First-principles data

When the reaction Y* + 3 F* + 3 SiI4(g) → Y vacancy + YI3(g) + 3 SiFI3(g) at a top Y atom (originally bonded to 8 F) on YF3(010) slab (A = 1.66 nm² per surface cell) is calculated with rev-vdW-DF2//r2SCAN+rVV10 (remark: r2SCAN+rVV10 missed its lab check on which materials etch), the overall ΔE per removed atom is 4.64 eV.